{"compound": "Au2 Ga2 Sr1(0 0 1) surface", "space_group": "P4/nmm", "system": "outermost layer Ga, subsurface 2 Au", "method": "r2SCAN", "work function [eV]": 4.3}
{"compound": "C1 La2 P1(0 1 0) surface", "space_group": "P1", "system": "outermost layer P, subsurface 2 La and CP", "method": "r2SCAN", "work function [eV]": 2.8}
{"compound": "Pd1 Y3(1 0 0) surface", "space_group": "Pnma", "system": "outermost layer Y, subsurface Pd", "method": "r2SCAN", "work function [eV]": 3.3}
{"compound": "Pd2 Pr1 Si2(0 0 1) surface", "space_group": "I4/mmm", "system": "outermost layer Si, subsurface 2 Pd", "method": "r2SCAN", "work function [eV]": 4.7}